DFT results

r2SCAN run on Sb_Si substitutional defect at the coincidence interface formed by the Si-terminated (111) surfaces of NiSi2 and zinc-blende SiC, solute occupying an Si site 2.4 Å from the interface plane, one per 1.13 nm², surface cells matched 9:13, rotated by 13.9°, SiC strained 2.9% and 2.9% (remark: not checked against measurements; an idealized interface, with no sites tried inside the SiC) finished: segregation energy from substitutional solution in the NiSi2 bulk (negative when the solute is bound) = -0.28 eV